DFT results

ZrSi2O6 in C2/c by DFT (r2SCAN) → elongation of the equilibrium shape 1.203, flatness of the equilibrium shape 1.04, share of the equilibrium shape on its main form of face 43 %, mean surface energy of the equilibrium shape 0.99 J/m², formation energy of a 5 nm particle -3.121 eV per atom, sphericity of the equilibrium shape 0.86
yttrium tritelluride in Cmcm by r2SCAN+D4 → bulk modulus 43 GPa
ZnCdSe2 in P-4m2 by r2SCAN+rVV10 → net magnetic moment 0.00 μB per atom
Zn3TeS2 in Cc, nickel interstitial (Ni_i) by r2SCAN, against HSE06's band edges → defect's donor level, below the conduction-band bottom 1.38 eV, defect's deepest level, from the nearer band edge 1.20 eV
Sn2GeSi in I-42d, magnesium interstitial (Mg_i) by DFT (r2SCAN) → volume that one added Mg atom takes up 26.6 Å³, change of the cell's net moment with one Mg atom added 0.00 μB
Hf3SrN4 in R-3m, neutral nitrogen vacancy (VN) by DFT (r2SCAN) → change of the net moment by a vacancy 0.00 μB
TiZr2GeO8 in P2 by hybrid DFT (HSE06) → computed band gap 4.23 eV
FeW7Ta24 in Fmmm by DFT (r2SCAN) (remark: the magnetic order is undecided) → largest atomic moment 1.56 μB, magnetisation 0.01 T, size of the spin polarisation at Fermi level 0.00 %, lead of parallel spins over the best other order 3 meV per magnetic atom